{"formula": "AlMe2Cl adsorbed on α-cristobalite SiO2(101) with 4.9 single silanols per nm²", "case": "coverage 0.61 per nm², intact", "xc": "HSE06-D3//r2SCAN+rVV10", "remark": "the same calculation in r2SCAN+rVV10 missed its lab check; counts from the monomer, though the vapour can be largely dimers", "adsorbate binding energy E_b (more negative = stronger binding) [eV]": -1.47}
{"formula": "gallium(III) arsenide", "sg": "#216", "case": "H_i at the 90° Ga-core Shockley partial, Burgers vector 1/6⟨112⟩, line along ⟨110⟩, glide plane (111), core structure: glide set, with the double-period reconstruction, one defect per 16.0 Å of line", "xc": "HSE06 on r2SCAN geometries", "remark": "the same calculation in r2SCAN missed its lab check in Si; includes the potential of a charged line, which depends on the cell", "defect–dislocation binding energy for q = +1, positive for attraction [eV]": 1.56}
{"formula": "indium gallium oxide (amorphous, 1 In per 5 Ga)", "case": "In atom (bonded to 6 O; 3.06 Å from the defect) at interstitial H (charge -1; as H on metal; nearest metals Ga at 1.7 Å, In at 2.3 Å, Ga at 2.5 Å, In at 2.8 Å and In at 3.1 Å)", "xc": "r²SCAN", "remark": "not checked against measurements; a learned potential made the glass; usually not the lowest form at this charge; without the cell's charged background, about 0.2 eV higher per unit of positive charge; with the core hole its sign may differ", "initial-state In 1s core-level shift (CLS) from the mean In binding energy in the defect-free film [eV]": -0.09, "initial-state indium 1s core-electron binding energy minus that of the same atom without the defect [eV]": -0.04}
{"formula": "ethylcyclopentadienyl adsorbates on nickel (111)", "case": "supercell area of 0.85 nm²", "xc": "rev-vdW-DF2", "remark": "not checked against measurements; a forced packing, past saturation", "average formation energy per adsorbed species at 4.7 per square nanometre, relative to CH4 and H2 in the gas phase [eV]": 6.71}
{"formula": "reaction Ru(tmm)(CO)3* → Ru(CH2C(CH)CH2)(CO)3* + H* on Ru(0001) precovered with 10.1 O per nm²", "case": "1.59 nm² cell, tmm: trimethylenemethane", "xc": "optB88-vdW//rev-vdW-DF2", "remark": "the same calculation in rev-vdW-DF2 missed its lab check on clean surfaces' barriers", "E_a from the adsorbed reactant [eV]": 1.04, "transition-state energy referenced to the vapor-phase reactant [eV]": -0.40, "TS energy shift, covered minus clean surface, gas-referenced [eV]": 2.33}
{"formula": "low-density amorphous structure of InGaZnO4 at 5.24 grams per cubic centimetre", "case": "Zn atom (bonded to 4 O; 3.18 Å from the defect) at interstitial H (charge -1; as a hydroxyl; nearest metals Zn at 2.5 Å, In at 2.7 Å, Zn at 2.7 Å, Ga at 3.0 Å and Zn at 3.2 Å)", "xc": "r²SCAN", "remark": "not checked against measurements; a learned potential made the glass; metals trap two of the electrons, and in HSE06 such forms are almost never as stable as charge +1; includes a lasting rearrangement of the glass; without the cell's charged background, about 0.2 eV higher per unit of positive charge; with the core hole its sign may differ", "initial-state Zn 1s core-level shift (CLS) from the mean Zn binding energy in the defect-free film [eV]": -0.01, "initial-state zinc 1s core-electron binding energy minus that of the same atom without the defect [eV]": -0.06}
{"formula": "Si(100)-p(2×2) (clean, buckled dimers)", "case": "O atom (bonded to N, and to Si of the surface) of intact adsorbed Co(CO)3(NO), at a coverage of 0.85/nm²", "xc": "r2SCAN on r2SCAN+rVV10 geometries", "remark": "less sure, as electrons probably drifted into a level that the hole pulls down", "final-state Bader charge of O, including the core-hole charge [e]": -0.61, "Bader electron gain ΔN of the adsorbate in response to core ionization (overestimates the transferred charge)": 0.40}
{"formula": "CH2CHCH2/Ir(211)", "case": "supercell area of 1.09 nm²", "xc": "rev-vdW-DF2", "remark": "a forced packing, past saturation", "average formation energy per adsorbed species at 6.4 per square nanometre, relative to CH4 and H2 in the gas phase [eV]": 2.44, "average formation energy per adsorbed species at 7.3 per square nanometre, relative to CH4 and H2 in the gas phase [eV]": 2.85}